* AlCl2⁻ formation through loss of neutral CF3 in DEA to gaseous Al(CF3)Cl2: ωB97M-V//ωB97X-D3(BJ) (remark: not checked against measurements) E_th (thermochemical, 0 K) 0.96 eV
* anatase-phase TiO2 doped with 3 Ti-site and 1 interstitial Ga per 16-formula-unit cell, lowest-energy config. found, stress σ = 0, s.g. P1: DFT-PBEsol (remark: not checked against measurements) lowest optical phonon frequency at q = 0 (49-atom cell, no non-analytic correction) 67 1/cm, highest zone-centre optical phonon frequency in the 49-atom cell without LO-TO splitting 830 1/cm
* monoclinic (P21/c) Hf0.5Zr0.5O2 with Sr on 6.25% of the cation sites and compensating vacancies on 3.12% of the O sites, clamped to the polar phase's (111) plane at +2% biaxial strain, in its own lowest orientation, one quasi-random Hf15Zr15Sr2O62 cell: HSE06 on r2SCAN+rVV10 geometries (remark: not checked against measurements) calculated energy gap (counting any defect levels) 5.28 eV
* isolated slab with 5 metal-atom layers built from bulk Fm-3m ZrO2 in the (100) orientation, no adsorbates, symmetry imposed: one-shot HSE06 on r2SCAN+rVV10 orbitals and geometries (remark: not checked against measurements; keeps its phase only while its symmetry is held; the k-mesh can miss a band edge) ionisation energy (mean of both faces) 8.19 eV, electron affinity averaged over both surfaces 3.50 eV, calculated energy gap (counting any surface states) 4.69 eV
* AlN(0001) having three Al–NH2 and one Al–NH3 per four top-layer Al atoms, with 6.0 Al–NH2 per nm² then converted to Al–Cl, reaction NH2(surface) + HCl(g) → Cl(surface) + NH3(g), 1.00 nm² slab cell: HSE06//r2SCAN+rVV10 (remark: not checked against measurements; a rebuilt layer, which a real surface needn't reach; the polar slab has an unscreened field) cumulative average reaction energy up to this coverage, starting from zero -0.92 eV, incremental reaction energy, averaged from 3.0 per nm² up to this coverage -0.84 eV
* BPSG (Si28B6P4O75 model, Si:B:P = 14:3:2), reaction P=O + HF → P(F)-OH of one molecule with one P=O bond, at one 1.45 Å bond chosen for a low-energy saddle point, where the P under attack has 4 O neighbours and the O of the double bond has 1 P: rev-vdW-DF2 on r2SCAN+rVV10 geometries (remark: the same calculation in r2SCAN+rVV10 missed its lab check on reaction energies; the glass is a bond-switching model) overall reaction energy from the free gas molecule and guest-free glass to the product (negative if downhill) 0.05 eV
* interstitially incorporated N2 molecule in amorphous indium-gallium oxide (In:Ga molar ratio of 3:1), site next to a void, relaxing at q = 0 to an N2 molecule with no N–metal bonds, Fermi level at the CBM, referenced to gas-phase N2: HISS (remark: a learned potential made the glass; not checked against measurements; without dispersion; one site in one model) ΔE_f (charge 0) 1.50 eV
* HNMe2 adsorbed on bare cubic TaN(100), distorted, associative (non-dissociative) adsorption at 0.65 nm⁻²: rev-vdW-DF2 (remark: the thin slab distorts; the surface is metastable, as it has a lower form) d_min(N_ads-Ta_surf) 2.35 Å
* amorphous InGaZnO4 (cooled at 3 K/ps), O atom (bonded to 3 In and 1 Zn at 2.02 to 2.35 Å), defect-free, quenched sample 1: r2SCAN with semicore states (remark: such values missed their lab check; a learned potential made the glass) oxygen-17 quadrupolar coupling C_Q -1.87 MHz
* layered hexagonal AlN alloyed with Zn and V (8.33% and 4.17% of the cation sublattice, respectively), flat layers imposed, fully relaxed, single Al42Zn4V2N48 SQS: r2SCAN+rVV10 effective coordination number around N 4.5, d_mean(N), bond length 1.946 Å
* elementary step CH3C(N)NCHO* + * → CH3C(N)NCO* + H* on Cu(111): RPBE//rev-vdW-DF2 barrier height from the adsorbed reactant to the transition state 0.91 eV
* amorphous HfO2 (6.7 F nm⁻²), reaction HfI2* + F* + HI(g) → HfI3* + HF(g) at a top Hf atom (originally bonded to 5 F and 1 O), 1.19 nm² slab cell: ωB97M-V//r2SCAN+rVV10 (remark: not checked against measurements; a state may be metastable; one patch of a glass that a learned potential made; the surface is metastable, as it has a lower form) reaction energy of the ligand uptake step 0.50 eV
* reactant complex for gas-phase oxidative addition of NH3 to RuCl4 to give RuH(NH2)Cl4, multiplicity: singlet: PBE0-D3(BJ)//ωB97X-D3(BJ) (remark: not checked against measurements; a ground state's spin is unsure) enthalpy relative to the separated reactants at 298 K -109.5 kJ mol⁻¹
* amorphous Ga2O3 (a-Ga2O3), O atom (bonded to 3 Ga at 1.86 to 1.91 Å) (the lower in coupling of 2 such), pristine structure from quench run 2: HSE06 on r2SCAN geometries (remark: such values missed their lab check; a learned potential made the glass) oxygen-17 quadrupolar coupling C_Q 4.22 MHz
* amorphous In-Ga-Zn oxide (In:Ga:Zn = 1:1:2), Zn atom (neighbours O at 1.94, 1.97, 1.98 and 2.07 Å; nearest metal Zn at 2.77 Å; 4.98 Å from the defect) at an O vacancy (charge +1; the missing O was bonded to 1 Ga and 2 Zn; nearest metals Ga at 1.9 Å, Zn at 2.1 Å, Zn at 2.5 Å, Zn at 3.2 Å and Ga at 3.3 Å): HSE06 on r2SCAN geometries (remark: not checked against measurements; a learned potential made the glass; the isotropic part lacks core polarization; this form is never the stable one in HSE06) isotropic HFCC of ⁶⁷Zn 8.6 MHz, ⁶⁷Zn hyperfine principal value (smallest in magnitude) 7.7 MHz, ⁶⁷Zn hyperfine tensor eigenvalue of second-largest magnitude 8.3 MHz, ⁶⁷Zn hyperfine principal value (largest in magnitude) 9.7 MHz
* F atom transfer from adsorbed SiFI2 to the Si-terminated (112) surface of tetragonal MoSi2, leaving SiI2*: harmonic transition-state theory on rev-vdW-DF2 (remark: this method missed its lab check on barriers; a pose with a barely broken bond is lower; only an estimate, as no saddle converged) common logarithm of the rate constant of the back reaction in s⁻¹ per site, at 300 °C and unit coverages 5.8
* interstitial Zn in H-free amorphous SiOC at 9% C, mean of per-cell minimum-energy sites: HSE06 on r2SCAN geometries (remark: not checked against measurements; the glass is a bond-switching model) transition level (0/2+) above E_v 2.27 eV
* adsorbate-free Ru (0001) facet, O atom (in ClMoO; bonded to Mo, and to Ru of the surface) of reacted MoOCl4 (split into ClMoO (on Ru) and 3 × Cl (on Ru)), adsorbate coverage of 0.99 per nm²: r2SCAN on r2SCAN+rVV10 geometries (remark: other products may be lower) ground-state Bader charge of O -0.90 e, net Bader charge of the core-ionized oxygen atom, core-hole charge included -0.66 e, ΔN_Bader of the adsorbate (core-hole state minus ground state, overestimates charge transfer) 0.90
* isolated Sc⁰–Pt⁰ atom pair, lowest-energy electronic solution found, head-on encounter, energy as E_CM: scalar-relativistic r2SCAN (remark: not checked against measurements) r_min(E = 300 eV) 0.852 Å, r_min(E = 1000 eV) 0.632 Å, r_min(E = 3000 eV) 0.4497 Å
* polar orthorhombic (Pca21) HfO2 with Lu on 3.12% of the cation sites and Ta on 3.12% of the cation sites, stress-free, one quasi-random Hf30LuTaO64 cell, lowest unconstrained path found for polarization reversal in 32 formula units: r2SCAN+rVV10 (remark: not checked against measurements) ferroelectric switching barrier 59.5 meV per formula unit
* gas-phase reaction HfCp2Cl2 + Si(NH2)4 → Hf(NHSi(NH2)3)CpCl2 + CpH, second reactant: a molecular model of an amino group; surface modeled: silicon nitride: transition-state theory with Eckart tunneling on ωB97M-V//ωB97X-D3(BJ) (remark: not checked against measurements; another of the model's groups binds in the highest saddle, which may lie too low) log10(k_∞/k_coll) at 100 °C -16.7, log10(k_∞/k_coll) at 200 °C -14.8, log10(k_∞/k_coll) at 300 °C -13.4, log10(k_∞/k_coll) at 400 °C -12.5
* Si(001)-(2×1)-H surface with the in-plane lattice strained −1.5% from its unstrained value, reaction GeH4(g) + H* → GeH3* + H2(g) (exchange with a surface group; the molecule's Ge atom gives one of its own H atoms to the leaving group, and takes the surface's) at a surface Si atom, in-plane supercell area 2.29 nm²: transition-state theory on RPBE//r2SCAN+rVV10 (remark: not checked against measurements; a lower path may exist) base-10 logarithm of the per-site rate (s⁻¹, per free site) of barrier crossing from the gas at 1 Torr and 400 °C -11.3, base-10 logarithm of the per-site rate (s⁻¹, per free site) of barrier crossing from the gas at 1 Torr and 600 °C -7.5, base-10 logarithm of the per-site rate (s⁻¹, per free site) of barrier crossing from the gas at 1 Torr and 800 °C -5.1, base-10 logarithm of the per-site rate (s⁻¹, per free site) of barrier crossing from the gas at 1 Torr and 1000 °C -3.4
* the intermediate in the aqueous cleavage of the Si-Br bond of Si(SiH3)3-Br (a cluster model of silicon after a halogen's etch) by F⁻, 3 further explicit waters, etchant at 1 mol/L, associative path; at this point: adduct: ωB97M-V/SMD//B3LYP-D4 Si-Br Wiberg bond order (bond to the leaving group) 0.20, IAO net charge q(Si) of the central atom 0.46 e, IAO charge on the leaving Br -0.68 e, Wiberg bond index of the newly formed Si–F bond 0.48
* OH-terminated amorphous SiO2 (4.1 OH nm⁻²), C atom (in C6H6N; bonded to H and 2 C; one of 5 alike) of the adsorbed product of the step OH* + aniline → NHPh* + H2O, adsorbate coverage of 0.69 per nm²: HSE06 ΔSCF on r2SCAN+rVV10 geometries (remark: not checked against measurements; one small patch, and a learned potential made the glass; the surface is metastable, as it has a lower form; the product may have lower forms) core-level C 1s binding-energy shift (relative to C bonded to H and 2 C in gaseous aniline, 1.39 and 1.40 Å from its heavy neighbours) 0.13 eV